DFT-PBEsol predicts that Pb substituting for Al (site 5 of 6) in Al6PAs5 [P3m1] (1 in 18) has a lattice constant a of 4.019 Å, a lattice constant c of 19.72 Å, a mean distance from the doped site to its 4 nearest neighbours of 2.750 Å and a change in volume per atom of 2.189 %.

DFT-PBE predicts that monoclinic Sc$_{4}$O$_{3}$Se$_{2}$S [C2, #5] has a hole mass (harmonic mean over directions) of 0.622 m_e, a shear modulus (Hill average) of 34.11 GPa, a Young's modulus (Hill average) of 92.26 GPa, a highest zone-centre vibration of the computed cell of 413.8 cm⁻¹, an energy of mixing from Sc4O3S3 and Sc4O3Se3 in the R32 structure of 0.943 meV/atom and a Poisson's ratio (Hill average) of 0.352.